Fe7Pt9 (I4/mmm) by PBEsol (remark: not the ground state) -> calculated E_gap 0.00 eV